Computed values

otherwise H-covered Si(001)-2×1 with rebonded SB steps, reaction Ge2H6(g) → GeH3* + GeH3* (dissociative adsorption) at two neighbouring rebonded atoms at a step's foot (bare Si and bare Si), 4.73 nm² cell by r2SCAN+rVV10 (remark: not checked against measurements) => precursor-state adsorption energy before reaction (negative = bound) -0.42 eV, reaction energy at the most stable site found, from separated reactants to product -2.73 eV